Simulation summary

Task: estimate the r2SCAN+rVV10 on rescaled rev-vdW-DF2 geometries result for a single F-for-Ni substitution 4.2 Å under the mixed Al–Ni termination of NiAl(110) (remark: the same calculation in rev-vdW-DF2 missed its lab check on pure metals).
Answer: formation energy of substitutional F on the Ni site, with μ_F from gas-phase HF − ½ H₂ and μ_Ni from ferromagnetic bulk Ni 1.84 eV

Task: estimate the DFT (r2SCAN) result for CaF2 (Fm-3m) (fluorite-type structure, in tension along [110], other stresses relaxed) (remark: past the first instability in r2SCAN).
Answer: lowest normal-mode frequency of a small supercell at tensile strain ε = 12.5% (centre-of-mass translations omitted, negative for an unstable mode) -1.43 THz and lowest normal-mode frequency of a small supercell at tensile strain ε = 20% (centre-of-mass translations omitted, negative for an unstable mode) -3.76 THz

Q: What does r2SCAN + Boltzmann transport with a constant mean free path give for rhombohedral AgSbTe₂ (after r2SCAN structural relaxation) (remark: this method missed its lab check; without dispersion, so weakly bound layers or chains may lie too far apart; the lattice has imaginary phonons at 295 K in one or more functionals; the mean Hall coefficient's sign depends on the scattering that is assumed; the bands' parts of the mean Hall coefficient nearly cancel, so unequal scattering could change even its sign)?
A: The ordinary RH (B ∥ a, B → 0, 295 K) is 15.1 ×10⁻¹⁰ m³/C, the weak-field ordinary Hall constant at 295 K for a c-axis field (positive if hole-like) is 17.2 ×10⁻¹⁰ m³/C and the ordinary RH at 295 K (low-field limit, directional average, negative if electron-like) is 15.8 ×10⁻¹⁰ m³/C.

Q: What does r2SCAN+rVV10 give for tetragonal (P42/nmc) Hf0.25Zr0.75O2 (stress-free, one quasi-random Zr24Hf8O64 cell)?
A: The cell volume normalised by the number of cation sites is 33.42 Å^3.

Q: What does RPBE//rev-vdW-DF2 give for SiC adsorbate on NiSi₂(111), Si-terminated (remark: the same calculation in rev-vdW-DF2 missed its lab check)?
A: The formation energy taking CH₄(g), SiH₄(g) and H₂(g) as reference states is 3.34 eV.

Q: What does rev-vdW-DF2 give for iPrNH2 adsorbed on bare Cu(111) (coverage 1.14 per nm², intact) (remark: the same calculation in r2SCAN+rVV10 missed its lab check)?
A: The E_ads (negative for stable adsorption) is -0.90 eV.

Q: What does DD-PBE0 on HSE06 geometries give for As_{Al} in wurtzite AlN (P6₃mc, no. 186) (charge -1, spin 1/2, about Cs symmetry, nucleus: Al with 4 N at 1.89 to 1.90 Å, 2.81 Å from the atom with the most spin, mean of 2 alike) (remark: this charge is never the stable one; the isotropic part lacks core polarization)?
A: The isotropic hyperfine parameter a for ²⁷Al is -2.06 MHz and the axial part b of the aluminum-27 hyperfine interaction (A∥ = A_iso + 2b) is 1.98 MHz.

Task: estimate the HSE06 on r2SCAN+rVV10 geometries result for O-deficient, Er-doped monoclinic Hf₀.₅Zr₀.₅O₂ (P21/c), 6.25% of cation sites holding Er and 1.56% of O sites empty for charge neutrality (fully relaxed, single Hf₁₅Zr₁₅Er₂O₆₃ SQS) (remark: not checked against measurements).
Answer: energy difference from the polar Pca2_1 phase, E − E(Pca2_1) -59.1 meV per formula unit

Q: What does HSE06 on r2SCAN geometries give for an O atom (bonded to 2 Ga and 1 Zn; 3.10 Å from the defect) at an O vacancy holding one H (charge +1; as H on metal; the missing O was bonded to 3 Ga; nearest metals Ga at 1.7 Å, Ga at 2.0 Å, Ga at 2.2 Å, Ga at 3.5 Å and Ga at 3.5 Å) in a-In–Ga–Zn–O with cation ratio In:Ga:Zn = 1:3:2 (remark: such values missed their lab check; a learned potential made the glass)?
A: The ¹⁷O quadrupolar coupling constant C_Q is 6.06 MHz.

Q: What does LAK on r2SCAN geometries give for an O atom (bonded to 1 In, 1 Ga and 1 Zn; 2.39 Å from the defect) at interstitial H (charge -1; as H on metal; nearest metals Ga at 1.7 Å, Ga at 1.8 Å, Ga at 2.5 Å, In at 2.8 Å and Ga at 3.2 Å) in amorphous InGaZnO₄ quenched at 270 K/ps (remark: such values missed their lab check; a learned potential made the glass; usually not the lowest form at this charge; includes a lasting rearrangement of the glass)?
A: The ¹⁷O quadrupolar coupling constant C_Q is 4.15 MHz.

Q: What does rev-vdW-DF2 give for an ordered monolayer of the phosphonic acid C12H11O3P (R-PO(OH)2 → RPO3H* + H*, R = biphenyl-4-yl, H* on a surface anion) on anatase-type TiO₂ with a clean exposed (101) plane (2-molecule cell, 5.17 molecules/nm²) (remark: this kind of calculation missed its lab check; such tilts were far too large; not every molecule is bonded to the surface; protons moved, so the layer isn't quite the equation's product)?
A: The mean chain tilt from the substrate normal is 9.5 °.

Task: estimate the DFT (r2SCAN) result for the Al-H pair (Al on Ru's site and interstitial H) in hexagonal Ru (P6₃/mmc, no. 194) (separated by 3.54 Å, 2 host atoms adjacent to both, 6 Ru around H, 96-site supercell).
Answer: minimum H-Ru distance 1.91 angstrom

Task: estimate the r2SCAN+rVV10 result for the reaction PH2* → PH* + H* (decomposition of an adsorbed fragment; the group's H moves to a surface Si atom that is three or more bonds from its site, and its P atom bonds to a surface Si atom that is two bonds from its site) at the two atoms of one dimer (Si-PH2 and Si-H) on otherwise clean (2×1)-Si(001) with a lone C atom right below the active site (2.36 nm² supercell) (remark: this method missed its lab check on barriers).
Answer: ΔE‡ (from an intermediate) 0.81 eV and activation energy of the reverse reaction 2.07 eV

Q: What does RPBE ΔSCF on r2SCAN+rVV10 geometries give for an O atom (bonded to 2 Si of the surface) of adsorbed atomic O on clean NiSi(010) surface (indexed in Pnma with b as the shortest axis) (adsorbate coverage of 0.89 per nm²) (remark: not checked against measurements; the thin slab distorts; the surface is metastable, as it has a lower form; a bond of the surface opens)?
A: The O 1s BE shift from O with 2 bonded H neighbors in H₂O vapor (WF of the adsorbate-free surface added) is -4.97 eV.

Q: What does r2SCAN+rVV10//rev-vdW-DF2 give for solid Zn(C11H25NPSe)2 (C11H25NPSe has SMILES CC(C)N=P([Se-])(C(C)(C)C)C(C)(C)C) (molecular crystal, space group P21) (remark: the same calculation in rev-vdW-DF2 missed its lab check on differences between like compounds)?
A: The static sublimation energy without vibrational contributions is 153.9 kJ/mol and the latent heat of sublimation at 298 K is 151.7 kJ/mol.

Q: What does DFT (r2SCAN) give for a Si vacancy with added 2 H near the interface of SiO2 on the polar faces of 4H-SiC (3.2 Å into the 4H-SiC from interface 1, the Si face, (0001), of 4H-SiC against SiO2) (remark: one site in one model; a broken-symmetry spin state; the same calculation in HSE06 missed its lab check)?
A: The trap energy ET − EV for the 0/-1 transition, with EV of 4H-SiC is 1.01 eV.